Computed values

## K6NiC8 (I4/mmm)
r2SCAN+rVV10 results
ρ_calc: 1.66 g/cm^3
E_hull (compound itself excluded from the hull): 316 meV per atom
cohesive energy of the solid: 4.52 eV atom⁻¹

## KSrBiTeO6 (Pc)
DFT (r2SCAN) results
magnetization M: 0.0 μB/atom

## CaPb4Te5 (I4/m), temperature: 600, bands: hse06, carriers: holes, doping: 19
phonons at Γ and the response to a field (r2SCAN+rVV10) results
static permittivity entered in the AMSET transport calculation: 97.5
effective polar phonon energy: 15 meV

## Sn5SiO3 (P2_1)
DFT (r2SCAN) results
modulus of rigidity (G): 24 GPa
E: 59 GPa

## CuCoSe2S2 (P2_1/c)
DFT (r2SCAN) results
mean atomic volume: 16 Å3/atom

## CoGaAl (Pnma)
DFT (r2SCAN) results
ρ_calc: 5.87 g/cm^3
E_hull (compound itself excluded from the hull): 95 meV per atom
cohesive energy of the solid: 3.98 eV atom⁻¹
density of states at the Fermi energy: 0.44 per eV per atom

## Mg6SeS5 (C2/m)
Boltzmann equation in the hybrid HSE06 results
ratio of maximum to minimum directional lattice thermal conductivity at 300 K from the Boltzmann transport equation with HSE06: 1.16
lattice contribution to the thermal conductivity at 300 K, minimized over direction (Boltzmann equation, HSE06 hybrid functional): 5.46 W m-1 K-1
HSE06 mean relative line width of the phonon modes at 300 K from the Peierls-Boltzmann equation: 1.97 %
HSE06 lattice thermal conductivity κ_lat at 300 K, averaged over x, y and z: 5.82 W m-1 K-1

## NaAlO2 (P6_3/mmc)
DFT (r2SCAN) results
E_form: -2.8 eV atom⁻¹
observed: NaAlO2 (Pna21): formation enthalpy -1133 kJ/mol (298 K)

## LiGe3N4 (Imm2)
r2SCAN+rVV10 results
bulk modulus B_0: 120 GPa

## LuSi3O (P-3m1)
hybrid DFT (HSE06) results
calculated band gap E_g: 1.1 eV

## CoBO3(031) (Ama2)
DFT (r2SCAN) results
surface energy γ: 0.9 J m⁻²

## Ni2Pd3 (P4/nmm)
DFT (r2SCAN) results
average screening contribution to the Ni 2p3/2 shift: -0.91 eV

## Ag2GeS3 (Cmc2_1)
DFT (r2SCAN) results
ρ_calc: 4.76 g/cm^3
E_hull (compound itself excluded from the hull): 5 meV per atom
cohesive energy of the solid: 3.38 eV atom⁻¹
observed: density 4.828 g/cm³ (orthorhombic, calculated from lattice parameters, X-ray)

## Mg3AlN3 (R3m), gap: own, wavelength: 193, period: 100, width: 30, height: 150
Meep, on r2SCAN results
WGP extinction ratio at 193 nm: 37.9 dB
transmission of the wire grid at 193 nm: 29 %

## NaYVWO6 (P2_1)
r2SCAN+U results
E_form: -2.7 eV atom⁻¹

## MgAl3GeN5 (P2_1)
DFT (r2SCAN) results
magnetization M: 0.0 μB/atom